First-principles data

We ran r2SCAN meta-GGA on a Zn atom (bonded to 4 O; 3.12 Å from the defect) at interstitial H (charge -1; as H on metal; nearest metals Zn at 1.6 Å, Ga at 2.6 Å, Zn at 2.7 Å, Zn at 3.0 Å and Ga at 3.0 Å) in Ga-Zn-O in the amorphous phase (Ga:Zn at. ratio 1:5) (remark: such values missed their lab check; a learned potential made the glass; usually not the lowest form at this charge; includes a lasting rearrangement of the glass) and found that its electric quadrupole interaction constant C_Q(⁶⁷Zn) is 20.5 MHz and its electric field gradient asymmetry parameter is 0.36.

When a Zn atom (bonded to 4 O at 1.92 to 2.07 Å) in In-Zn-O in the amorphous phase (In:Zn at. ratio 1:2) (defect-free, melt-quenched sample 5) is calculated with r²SCAN with semicore states (remark: such values missed their lab check; a learned potential made the glass), the electric quadrupole interaction constant C_Q(⁶⁷Zn) is 21.9 MHz.

When a Zn atom (bonded to 4 O; 3.85 Å from the defect) (the lower in coupling of 2 such) at two interstitial H from a split H2 (charge 0; as one H on metal and a hydroxyl; the metals nearest to either H are Zn at 1.6 Å, Zn at 2.4 Å, Zn at 2.5 Å, In at 2.6 Å and In at 2.7 Å) in amorphous In-Zn oxide (In:Zn = 1:5) is calculated with LAK on r²SCAN geometries (remark: such values missed their lab check; a learned potential made the glass; includes a lasting rearrangement of the glass), the electric quadrupole interaction constant C_Q(⁶⁷Zn) is 19.7 MHz.